Task: estimate the HSE result for an O atom (bonded to 2 Al at 1.80 to 1.88 Å, 1 Ga at 1.86 Å and 1 Zn at 1.99 Å; 4.6 Å from the defect's centre; 0.1 Å into the amorphous Al2O3 from the interface) at an O vacancy (charge +2; 0.2 Å into the amorphous InGa3Zn2O8 from the interface) in a stack of Al2O3 on InGa3Zn2O8 (both amorphous) (remark: one small model of the interface; includes a wider rearrangement of the stack).
Answer: intrinsic-atomic-orbital (IAO) charge of O (ground state) -0.94 e

Task: estimate the HSE result for an O atom (bonded to 1 H at 1.00 Å and 2 Ge at 1.81 to 2.06 Å; bonded to the added H; 1.9 Å into the amorphous GeO2 from the interface) at interstitial H (charge -1; 1.0 Å into the amorphous GeO2 from the interface) in a stack of Ge(001)–GeO2 interface (remark: one small model of the interface; includes a wider rearrangement of the stack; atoms move off their sites; the H stays a proton, with its electrons on the stack's own atoms).
Answer: intrinsic-atomic-orbital (IAO) charge of O (ground state) -0.75 e

Task: estimate the HSE result for an O atom (bonded to 3 Al at 1.79 to 1.99 Å; 2.6 Å from the defect's centre; 1.6 Å into the amorphous Al2O3 from the interface at the N face (000-1) of GaN) at interstitial H (charge -1; 3.2 Å into the amorphous Al2O3 from the interface at the N face (000-1) of GaN) in a stack of Al2O3 film on the GaN(0001) substrate (remark: one small model of the interface; the glass has partly ordered; includes a wider rearrangement of the stack).
Answer: intrinsic-atomic-orbital (IAO) charge of O (ground state) -0.90 e

Q: What does HSE give for an O atom (bonded to 3 Al at 1.77 to 1.88 Å; 2.4 Å from the defect's centre; 2.7 Å into the amorphous Al2O3 from the interface) at an O vacancy (charge +2; 3.3 Å into the amorphous Al2O3 from the interface) in a stack of Al2O3 on In3GaZn2O8 (both amorphous) (remark: one small model of the interface; includes a wider rearrangement of the stack)?
A: The intrinsic-atomic-orbital (IAO) charge of O (ground state) is -0.88 e.

Task: estimate the HSE result for an O atom (bonded to 1 Si at 1.59 Å and 1 Zr at 1.98 Å with an angle of 170°; 2.4 Å from the defect's centre; 0.1 Å into the amorphous SiO2 from the SiO2/Hf0.5Zr0.5O2 interface nearest the channel's lower face) at interstitial H (charge -1; 1.6 Å into the amorphous Hf0.5Zr0.5O2 from the SiO2/Hf0.5Zr0.5O2 interface nearest the channel's lower face) in a stack of Hf0.5Zr0.5O2/SiO2 on a (001)-oriented silicon substrate (remark: one small model of the interface; includes a wider rearrangement of the stack).
Answer: intrinsic-atomic-orbital (IAO) charge of O (ground state) -0.85 e

Task: estimate the HSE06 on HSE06+D3(BJ) geometries result for an O atom (bonded to 3 Hf at 2.03 to 2.18 Å; 2.7 Å from the defect's centre; 6.3 Å into the amorphous HfO2 from the other interface) at interstitial H (charge -1; 6.6 Å into the amorphous HfO2 from the interface) in a stack of amorphous HfO2 on monolayer WSe2 (remark: one small model of the interface; includes a wider rearrangement of the stack).
Answer: intrinsic-atomic-orbital (IAO) charge of O (ground state) -0.78 e

Q: What does HSE give for an O atom (bonded to 2 Al at 1.84 to 2.14 Å, 1 Hf at 2.22 Å and 1 Zr at 2.32 Å; 2.2 Å from the defect's centre; 0.1 Å into the amorphous Al2O3 from the interface) at an O vacancy (charge +2; at the interface) in a stack of o-Hf0.5Zr0.5O2(100)/a-Al2O3 heterostructure (remark: one small model of the interface; the alloy is an ordered stand-in)?
A: The intrinsic-atomic-orbital (IAO) charge of O (ground state) is -0.85 e.

Task: estimate the HSE result for an O atom (bonded to 2 Al at 1.83 to 1.85 Å and 2 In at 2.26 to 2.34 Å; 4.0 Å from the defect's centre; at the interface) at an O vacancy with 2 N in place of 2 O beside it (charge +4; 0.9 Å into the amorphous Al2O3 from the interface) in a stack of a-Al2O3/bixbyite In2O3(001) (remark: one small model of the interface; includes a wider rearrangement of the stack; atoms move off their sites).
Answer: intrinsic-atomic-orbital (IAO) charge of O (ground state) -0.87 e